1. AlNaTe₂ [I4/mcm]: HSE06 hybrid DFT theoretical least direct gap 2.07 eV, density 4.35 g/cm³, energy above competing phases 14 meV/atom
2. LiLuN₄Sn₂ [P2/m]: HSE06 hybrid DFT theoretical least direct gap 3.08 eV
3. silver tantalate [R3̄c]: r2SCANh theoretical least direct gap 3.29 eV, density 9.29 g/cm³, energy above competing phases -6 meV/atom; vs measured: AgTaO3 (perovskite type): density = 9.244 g/cm³ (X-ray cell volume)
4. LiCAF [P3̄1c]: HSE06 hybrid DFT theoretical least direct gap 10.26 eV; vs measured: band gap = 12.65 eV (Li2ZrF6 type)
5. alpha-quartz-type beryllium fluoride: r2SCAN meta-GGA theoretical least direct gap 9.56 eV
6. CsKSn₄Sr [R3m]: DFT (PBE) theoretical least direct gap 0.64 eV
7. SbScSe₃ [R3m]: HSE06 hybrid DFT theoretical least direct gap 1.27 eV
8. K2ZnSiTe4 [I-4]: HSE06 hybrid DFT theoretical least direct gap 2.57 eV